Simulation summary

Crystal  Space group  Functional  Density of states within about 0.4 eV of the Fermi level [states/eV per atom]
monoclinic PdPt7GeSi7  Pm, monoclinic  r2SCAN meta-GGA  0.251